Computed values

Rh₂SnSi (space group Pmmn)
functional: r2SCAN
N(E_F): 0.29 per eV per atom

Zr₃AlC₂ MAX phase
functional: r2SCAN
N(E_F): 0.26 per eV per atom

Zr₂RhAl₃ (space group R-3m)
functional: r2SCAN
N(E_F): 0.72 per eV per atom

SrSbAs (space group Pm)
functional: r2SCAN+rVV10
N(E_F): 0.014 per eV per atom

YSnSi (space group Cmcm)
functional: r2SCAN
N(E_F): 0.40 per eV per atom

ZrNi₆In (space group P4/mmm)
functional: r2SCAN
N(E_F): 0.58 per eV per atom

La₂Ni₂Sb (space group P4/mbm)
functional: r2SCAN
N(E_F): 0.73 per eV per atom

La₄MgZn₂Al (space group R-3m)
functional: r2SCAN
N(E_F): 1.08 per eV per atom